Calculations on MnRuSi4 [P4/mmm] with EV93 yield a density of states within about 0.2 eV of the Fermi level of 0.473 states/eV per atom.